At the r2SCAN+rVV10 level, K2TeSe2 (Cmc21) shows an energy above hull of 0.0 meV/atom, a cohesive energy of 2.93 eV/atom, a density of 3.86 g/cm³ and a formation energy with spin-orbit coupling of -0.975 eV/atom.
According to r2SCAN+U, Bi2MnPdO6 (R3) has a sizes of spin moments (with spin-orbit coupling, Mn) of 3.87 μB.
According to r²SCAN, BaAu4Al8Si (P4mm) has a plasma frequency of 4.33 eV, a rms Fermi velocity of 7.32 ×10⁵ m/s, a resistivity times mean free path of 20.3 ×10⁻¹⁶ Ω m², a lowest plasma frequency of 1.94 eV, a highest plasma frequency of 5.12 eV and a resistivity times mean free path along best axis of 14.7 ×10⁻¹⁶ Ω m².
According to r²SCAN, TiZr2 (Pnma) has a unscreened plasma energy of free electrons of 2.32 eV, a least unscreened plasma energy over polarisations of 2.05 eV, a lowest plasmon of 16.02 eV, a plasmonic quality −ε1/ε2 at 633 nm of 0.18, a sunlight absorbed by an opaque piece of 36 % and a daylight through a 10 nm film of 17 %.
At the r2SCAN+U level, Sr3Ca5Mn5Ti3O24 (P1) shows an elastic constant (C11) of 333 GPa, an elastic constant (C12) of 124 GPa, an elastic constant (C13) of 121 GPa, an elastic constant (C22) of 322 GPa, an elastic constant (C23) of 117 GPa and an elastic constant (C33) of 315 GPa.
At the r²SCAN level, GaY2Ge (Amm2) shows a plasma frequency of 2.51 eV, a rms Fermi velocity of 4.13 ×10⁵ m/s, a resistivity times mean free path of 34.6 ×10⁻¹⁶ Ω m², a lowest plasma frequency of 1.02 eV, a highest plasma frequency of 4.00 eV and a resistivity times mean free path along best axis of 14.1 ×10⁻¹⁶ Ω m².
According to HSE06, InCuBaS3 (Cmcm) has a calculated band gap of 1.4 eV.
At the r²SCAN level, SnAu2Pd2 (Imma) shows a states at the Fermi level of 0.42 per eV per atom.
According to r²SCAN, In4Au4La3 (Immm) has an electrons per atom (filled shells, La 5d) of 2.2, a band centre from the Fermi level (filled shells, La 5d) of -2.34 eV, an electrons per atom (filled shells, La 4f) of 0.2, a band centre from the Fermi level (filled shells, La 4f) of -1.87 eV, an electrons per atom (filled shells, Au 5d) of 9.5 and a band centre from the Fermi level (filled shells, Au 5d) of -5.06 eV.
According to r²SCAN, Cu6ScO8I (Fm-3m) has a formation energy of -1.2 eV/atom.
At the r²SCAN level, Np2FeKS4 (Cmcm) shows a volume of 24 Å³/atom.
According to r²SCAN, PuBiBa2O6 (C2/m) has an energy above hull of 0.0 meV/atom, a cohesive energy of 5.37 eV/atom, a density of 8.09 g/cm³ and a formation energy with spin-orbit coupling of -2.688 eV/atom.
At the HSE06 level, TiEuSiO5 (C2/c) shows a calculated band gap of 0.7 eV.
At the r2SCAN+U shifted to the HSE06 gap level, BaFe2O4 (barium monoferrite) (Cmc2_1) shows a refractive index at long wavelengths of 1.95, an electronic permittivity of 3.81, a refractive index at 589 nm of 2.01, a birefringence at long wavelengths of 0.013, a birefringence at 589 nm of 0.014 and a Abbe number of 22.
At the r²SCAN level, IrCd2CaO6 (P2_1/c) shows a volume of 13 Å³/atom.
At the r²SCAN level, LiMg2Ir (Fm-3m) shows a volume of 16 Å³/atom.